Computed values

Calculations on dissociative electron attachment to gas-phase NOI giving NI⁻ (a weakly bound complex of fragments) + O with r²SCAN-D4//ωB97X-D3(BJ) (remark: not checked against measurements) yield a thermodynamic energy threshold E_thr at 0 K of 4.22 eV.

With r²SCAN+rVV10, we obtain for the reaction Mo(PhEt)2 → C16H19Mo* + H* (by C-H scission, on the surface's metal atoms; Mo(PhEt)2 = bis(ethylbenzene)molybdenum) at a full inhibitor layer of pyridine (bound by pyridine → C5H4N* + ½ H2; 4.5 per nm²), less one molecule per cell, on bare TiN(100) (1.78 nm² cell) (remark: an unconfirmed saddle) a Bader net atomic charge of the reacting C at the saddle point of -0.33 e and a Bader net atomic charge of the reacting H at the saddle point of 0.22 e.

Calculations on the gas-phase reaction Zr(CH3)2Cp2 → Zr(CH2)Cp2 + CH4 with PBE0-D3(BJ) (remark: the same calculation in ωB97M-V missed its lab check on main-group barriers) yield a transition-state enthalpy relative to reactants at 298 K, one step of 152.6 kJ/mol and an activation entropy at 298 K and 1 bar (one step) of -17 J/(mol K).

Calculations on a Ga vacancy near the interface of Al2O3 on GaN(0001) (1.6 Å into GaN from interface 2, N-face GaN (000-1) / Al2O3, 4-fold N coordination) with TASK (remark: one site in one model; the defect moves or rebonds away from this site; the same calculation in HSE06 missed its lab check) yield an effective Hubbard correlation energy U of the defect at charge +2 of 0.57 eV, an effective Hubbard correlation energy U of the defect at charge +1 of -0.57 eV and an effective Hubbard correlation energy U of the defect at charge 0 of 0.34 eV.

Calculations on the reaction Si-O + HBr → Si-Br + H-O of one molecule with one Si-O bond in organosilicate glass (SiCOH) with one methyl group to each Si (modelled as Si22C22O33H66) (at one 1.63 Å bond picked as typical, with the attacked Si bonded to 3 O and 1 C, and the leaving O to 2 Si at an angle of 130° to the bond) with PBE0-D3(BJ) on r²SCAN+rVV10 geometries (remark: the same calculation in r2SCAN+rVV10 missed its lab check on reaction energies; the glass is a bond-switching model) yield a reaction energy relative to the gas-phase molecule and the pristine glass (negative = exothermic) of 0.38 eV.

With r2SCAN, we obtain for Cu diffusion via vacancies in pentatitanium trisilicide (Ti5Si3) [P63/mcm, no. 193] (Ti-site substitutional–vacancy pair, vacancy also on the Ti site) (remark: not checked against measurements) a solute–vacancy binding energy (positive = attractive) of 0.11 eV.

Calculations on HCOOH adsorbed on the Mo(110) surface with rev-vdW-DF2 (remark: this method missed its lab check on binding energies) yield a harmonic free energy of adsorption at 10 Pa and 200 °C of -0.37 eV, a harmonic free energy of adsorption at 10 Pa and 300 °C of -0.10 eV and a harmonic free energy of adsorption at 10 Pa and 400 °C of 0.17 eV.

With transition-state theory on optB88-vdW//r²SCAN+rVV10, we obtain for H2 adsorbed on methylated amorphous SiO2 (a model of SiOCH), with 2.8 Si-CH3 and 1.4 OH per nm², carrying the product of O-H* + RuCp2 → O-Ru(C5H5)* + CpH (1.45 nm² cell) (remark: not checked against measurements; one patch of a glass that a learned potential made; the slab may have a lower form) an Arrhenius activation energy for molecular desorption (250 °C) of 0.25 eV, a log10 of the molecular desorption rate constant in s⁻¹ at 150 °C of 12.3 and a log10 of the molecular desorption rate constant in s⁻¹ at 250 °C of 12.9.